First-principles data

TiTa3C4 (Pmmm)
functional: PET-OMat-S (machine-learned potential)
enthalpy of formation: -0.7 eV per atom

MoTiN (C2)
functional: optB86b-vdW
remark: doubtful: it includes the strain energy of another functional's geometry
enthalpy of formation: -1.0 eV per atom